{"formula": "Si(110) with a monolayer of H (one on each outermost Si atom)", "case": "etch step Cl2(g) → Cl (on a further Si) + Cl (on the site's own Si and its neighbour H), with the surface's Si-H (the named bond) parted (the first reaction of Cl2 near the Si-H end group's bond of (*Si)(*SiH)2SiH), 1.25 nm² surface cell", "xc": "HSE06-D3(BJ)//r2SCAN+rVV10", "remark": "r2SCAN+rVV10 missed its lab check on barriers; a lower path may exist; another bond may react more easily", "ΔE‡ relative to the adsorbed reactants [eV]": 0.47, "energy of the transition state with respect to the infinitely separated reactants [eV]": 0.28, "reverse activation energy [eV]": 0.71}